Calculations on a Cu(C) center in 4H-silicon carbide (4H polytype, quasi-cubic C site, charge q = 0, spin moment 3 μB) with GGA-PBEsol (remark: its small supercell probably lowers the symmetry; from a small supercell, whose images affect the defect strongly) yield a separation between the copper atom and each of its 4 nearest silicon atoms of 2.12 Å and a stretching force constant between copper and each of its 4 nearest silicon atoms of 12.5 eV/Å².